Calculated properties

1. C (Fd-3m), cleavage through a sheet of interstitial H in the (111) plane, 9.12 H per nm² or 1 per 2 primitive cells of the plane, neutral cell, cut between atomic planes 1.54 Å apart: PBEsol on rescaled r2SCAN geometries (remark: not checked against measurements; may be of another magnetic state; the guests' form in the crystal is probably only metastable) change in unrelaxed cleavage energy per H atom with respect to the pristine crystal -5.25 eV, maximum traction under rigid separation (estimated at the r2SCAN peak-traction opening) 45.3 GPa, relative change in peak traction compared with the pure crystal, estimated at the r2SCAN peak opening -57.4 %